Computed values

PBEsol run on rhombohedral LaY₄Al₂ (space group No. 166) finished: calculated bandgap = 0.00 eV